First-principles data

Calculations on Ta₅Mo (space group P3̄m1) with EAM (force field) yield a lowest optical phonon at the zone centre (negative if imaginary) of 94.91 cm⁻¹. Calculations on Hf2TiCrC4 (space group C2/m) with MACE-MPA-0 (machine-learned potential) yield a lowest optical phonon at the zone centre (negative if imaginary) of 98.52 cm⁻¹.